Calculated properties

KSrCeSbO6 (No. 216) by r²SCAN+rVV10 => net spin moment 0.00 μB/atom
PtO2 (No. 60) by DFT (r2SCAN) => net spin moment 0.00 μB/atom
Li2TcN3 (Cmc21) by DFT (r2SCAN) => net spin moment 0.00 μB/atom
Li15Cu8Sn6 (No. 225) by DFT (r2SCAN) => net spin moment 0.00 μB/atom
Mo2Be (No. 140) by DFT (r2SCAN) => net spin moment 0.00 μB/atom
K2HfF6 (C2/c) by DFT (r2SCAN) => net spin moment 0.00 μB/atom
paraelectric LiTaO3 by hybrid DFT (HSE06) => net spin moment 0.00 μB/atom
Cd5Te4Cl2 (No. 15) by r²SCAN+rVV10 => net spin moment 0.00 μB/atom